Computed values

triclinic TaMo<sub>3</sub>Se<sub>6</sub>Te<sub>2</sub> (space group #1), V<sub>Se</sub> (q = 0) (site 5 of 6), pure-element reservoirs, 24-atom supercell
functional: SG4
remark: doubtful: it includes the strain energy of another functional's geometry
defect formation energy: 2.93 eV

monoclinic Cd<sub>2</sub>Si<sub>2</sub>SbAs<sub>3</sub> (space group #5)
functional: r2SCAN meta-GGA
mean electron mass: 0.07 m_e

cubic barium polonide (space group #225), (110) face, t<sub>film</sub> = 5.0 Å
functional: sX-LDA
calculated smallest direct gap: 2.253 eV

Pu4SO3F4 (space group I-42m)
functional: BEEF-vdW
largest spin moment on one atom: 5.016 μB

Mg3Ag2Al7 (space group R-3m), neutral Mg vacancy (20-fold site), 48-atom cell, from the pure elements
functional: TPSS
remark: doubtful: it includes the strain energy of another functional's geometry
defect formation energy: 1.28 eV

Sc4Hf3Zr3Co4 (space group P-1)
functional: DFT (PBEsol)
volume: 18.7 Å³/atom

tetragonal TiNb<sub>2</sub>Ru<sub>3</sub> (space group #123), (110) face, t<sub>film</sub> = 8.6 Å
functional: r2SCAN meta-GGA
density of states within about 0.2 eV of the Fermi level: 0.744 states/eV per atom

monoclinic Sc<sub>2</sub>RhGeSi (space group #12), (010) face, t<sub>film</sub> = 8.0 Å
functional: HSE06 hybrid DFT
calculated band gap: 0.00 eV

hexagonal Nb<sub>4</sub>C<sub>2</sub>SiSn (space group #187), Si<sub>Sn</sub> (q = 0), 32 atoms/cell
functional: WC
density of states within about 0.4 eV of the Fermi level: 0.473 states/eV per atom

cubic YbHg (space group #221)
functional: optPBE-vdW
remark: doubtful
density of states within about 0.4 eV of the Fermi level: 0.527 states/eV per atom

trigonal Al<sub>2</sub>InSi<sub>3</sub>C<sub>3</sub>N<sub>3</sub> (space group #157)
functional: MACE-MPA-0+D3(BJ) (machine-learned potential)
shear modulus (Hill average): 114.4 GPa
Young's modulus (Hill average): 286.3 GPa
highest zone-centre vibration of the computed cell: 747.9 cm⁻¹
energy of mixing from AlSiCN and InSiCN in the P3m1 structure: -11.89 meV/atom
Poisson's ratio (Hill average): 0.251
Vickers hardness (empirical estimate): 17.27 GPa

cubic Co<sub>2</sub>Al<sub>3</sub>Ga (space group #224)
functional: BEEF-vdW
density of states within about 0.4 eV of the Fermi level: 0.629 states/eV per atom
energy of mixing from CoAl2 and CoGa2 in the Fm-3m structure: -0.984 meV/atom